Simulation summary

SevenNet-l3i5+D3(BJ) (machine-learned potential) predicts that Sn3Si2GeN8 (Cm) has a highest zone-centre vibration of the computed cell of 816.0 cm⁻¹ and an energy of mixing from Sn3Ge3N8 and Sn3Si3N8 in the Imm2 structure of 15.89 meV/atom.

DFT-r2SCAN gives Ca2Ag3AuGe2S8 (P2) a mean electron effective mass of 0.62 m_e.

OFR2 gives the neutral V_Sr defect in Sr2BiF2 (I4/mmm) (25-atom cell, from the pure elements) (remark: doubtful: it includes the strain energy of another functional's geometry) a formation energy of 4.1 eV.

DFT-r2SCAN gives the (100) facet of LaRuGe (P4/nmm) (17.2 Å film) a density of states within about 0.2 eV of the Fermi level of 0.740 states/eV per atom.

BLYP gives SrMg2Ag4 (I4/mmm) (remark: doubtful) a density of states within about 0.2 eV of the Fermi level of 0.337 states/eV per atom.

DFT-r2SCAN predicts that Zn4P2Sb3As3 (P1) has a calculated band gap of 0.0 eV.

SevenNet-l3i5 (machine-learned potential) predicts that IrCo2 (P-6m2) (remark: not the ground state) has a shear modulus (Hill average) of 88.26 GPa, a Young's modulus (Hill average) of 234.7 GPa, an elastic constant C11 of 365.1 GPa, an elastic constant C12 of 207.9 GPa, an elastic constant C13 of 129.1 GPa and an elastic constant C33 of 403.7 GPa.

vdW-DF3-opt2 gives CaMg2Cu2 (C2/m) a density of states within about 0.4 eV of the Fermi level of 0.456 states/eV per atom.

DFT-PBEsol gives ordered Hf1.5Zr0.5Co (Pmc21) a formation energy of -0.3 eV/atom.

vdW-DF-C09 predicts that Mg3IrO6 (R-3) (remark: not the ground state; doubtful: the moment doesn't fit the electron count, so bands are partly filled on this k-mesh) has a largest spin moment on one atom of 1.343 μB.

DFT-PBEsol predicts that Y6Ru5Ag (Immm) has a density of states within about 0.4 eV of the Fermi level of 0.640 states/eV per atom, a shear modulus (Hill average) of 46.19 GPa, a Young's modulus (Hill average) of 122.3 GPa, a Poisson's ratio (Hill average) of 0.324, a longitudinal speed of sound in a polycrystal of 4.668 km/s and a transverse speed of sound in a polycrystal of 2.380 km/s.

DFT-HSE06 predicts that the (10-10) facet of BaMgAu (P-62m) (14.0 Å film) has a calculated band gap of 0.0 eV.